First-principles data

Cr₂AlB₂ MAB phase by r2SCAN => net magnetic moment μ 0.00 μ_B/atom
Sr3MoN4 (space group C2/c) by HSE06 => net magnetic moment μ 0.00 μ_B/atom
ZrMn₆GaSn₅ (space group P6̄m2, no. 187) by r2SCAN => net magnetic moment μ 0.00 μ_B/atom
MnSn₂O₆ (space group P4₂/mnm, no. 136) by HSE06 => net magnetic moment μ 0.33 μ_B/atom
Al2Mo3O12 (space group R-3c) by r2SCAN => net magnetic moment μ 0.00 μ_B/atom
TbMn₆Sn₄Ge₂ (space group P6/mmm, no. 191) by r2SCAN (remark: 4f moments left out) => net magnetic moment μ 0.00 μ_B/atom
Sc2Mn3Fe (space group Cmcm) by r2SCAN (remark: the magnetic order is undecided) => net magnetic moment μ 0.58 μ_B/atom
Hf3NiO (space group Cmcm) by r2SCAN => net magnetic moment μ 0.00 μ_B/atom
Sc₅GeTe₄ (space group I4/m, no. 87) by r²SCAN+rVV10 => net magnetic moment μ 0.00 μ_B/atom
CaDy2S4 (space group I-42d) by HSE06 (remark: 4f moments left out) => net magnetic moment μ 0.00 μ_B/atom
Ag₃SnTe₃ (space group P2₁/c, no. 14) by HSEsol => net magnetic moment μ 0.00 μ_B/atom
AgBSe2 (space group C2) by r²SCAN+rVV10 => net magnetic moment μ 0.00 μ_B/atom
wurtzite-derived zinc silicon nitride by r2SCAN => net magnetic moment μ 0.00 μ_B/atom
Y₃Pd₂ (space group R3̄, no. 148) by r2SCAN => net magnetic moment μ 0.00 μ_B/atom
NdBi₃O₄Cl₄ (space group Pmm2, no. 25) by HSE06 (remark: 4f moments left out) => net magnetic moment μ 0.00 μ_B/atom
Sc₃VO₆ (space group R3̄, no. 148) by r²SCAN+U (remark: the magnetic order is undecided) => net magnetic moment μ 0.20 μ_B/atom
TaSbO₄ (space group Pnna, no. 52) by HSE06 => net magnetic moment μ 0.00 μ_B/atom
Y3Ti2N4 (space group P-3m1) by rev-vdW-DF2 => net magnetic moment μ 0.00 μ_B/atom
SrZnSi (space group P63/mmc) by r2SCAN => net magnetic moment μ 0.00 μ_B/atom
Sr3Au11 (space group Immm) by r2SCAN => net magnetic moment μ 0.00 μ_B/atom
monocalcium aluminate (space group P2₁/m, no. 11) by r2SCAN => net magnetic moment μ 0.00 μ_B/atom
cupric phosphate (space group P1̄, no. 2) by r²SCAN+U => net magnetic moment μ 0.00 μ_B/atom
LuWO₄ (space group P1̄, no. 2) by r²SCAN+U => net magnetic moment μ 0.00 μ_B/atom
Ca2BiF (space group P4/nmm) by r2SCAN => net magnetic moment μ 0.00 μ_B/atom
TmAg2In (space group Fm-3m) by r2SCAN (remark: 4f moments left out) => net magnetic moment μ 0.00 μ_B/atom
bismuth metasilicate (space group Cmc2₁, no. 36) by r²SCANh => net magnetic moment μ 0.00 μ_B/atom
Sc₃PtCu₂ (space group P3̄m1, no. 164) by r2SCAN => net magnetic moment μ 0.00 μ_B/atom
Sr₃Au₄Sn₄ (space group Immm, no. 71) by r2SCAN => net magnetic moment μ 0.00 μ_B/atom
Y₃Pd₂Au₃ (space group P4/mmm, no. 123) by r2SCAN => net magnetic moment μ 0.00 μ_B/atom
Cu₂HgGeTeSe₃ (space group Cm, no. 8) by r²SCANh => net magnetic moment μ 0.00 μ_B/atom
Cs₄MgCl₆ (space group R3̄c, no. 167) by r²SCAN+rVV10 => net magnetic moment μ 0.00 μ_B/atom
TmRu (space group Pm-3m) by r2SCAN (remark: 4f moments left out) => net magnetic moment μ 0.00 μ_B/atom